Computed values

compound, symmetry, theory, mass per unit volume [g/cm3], E_hull (compound itself excluded from the hull) [meV/atom], cohesion energy [eV/atom], total density of states (TDOS) at EF [per eV per atom]
AgAl4, R-3m, DFT-r2SCAN, 4.43, 10, 3.45, 0.30